Task: estimate the r2SCAN+rVV10 result for the reaction Mo(CO)6 → MoC6O6* (in which its C bonds to the surface's O) on aminated m-HfO2(001) (3.8 μ-NH2 and 3.8 μ-OH per nm²) (in-plane cell area 1.06 nm²) (remark: this method missed its lab check on barriers; the slab has a lower form).
Answer: activation barrier (from the adsorbed state) 0.53 eV and transition-state energy (relative to the separated reactants) -0.11 eV